The complex formed by a H interstitial and a vacant In site in zinc-blende InP [#216] (q = -2) was studied in r2SCAN, where its Bader charge of P (one atom 2.1 Å from the defect's centre) equals -0.09 e, its Bader charge of P (mean over 3 atoms 2.5 Å from the defect's centre) equals -0.69 e, its Bader charge of In (mean over 3 atoms 3.7 Å from the defect's centre) equals 0.82 e, its Bader charge of In (mean over 6 atoms 4.1 Å from the defect's centre) equals 0.79 e and its Bader charge of In (mean over 3 atoms 4.6 Å from the defect's centre) equals 0.80 e.
P on C's site next to P on Si's site in 4H-SiC [P63mc] (4H polytype, charge 0, on the C site with 4 Si at 1.88 to 1.90 Å and the Si site with 4 C at 1.88 to 1.89 Å, atom: P with 3 Si at 2.14 to 2.15 Å and 1 P at 2.40 Å, part of the defect) was studied in r2SCAN, where its Bader charge of P (ground state) equals -1.76 e.